Computed values

According to PBEsol, ordered Hf₀.₈Zr₀.₂C [R3̄m, no. 166] ((0001) plane strained biaxially by -0.75%) has an out-of-plane strain ε_⊥ for the (0001) orientation of 0.428 %. At the LDA level, ordered Ba₀.₅Ca₀.₅F₂ [R3̄m, no. 166] ((112̄0) plane strained biaxially by +1.5%) shows a calculated minimum direct band gap of 6.370 eV.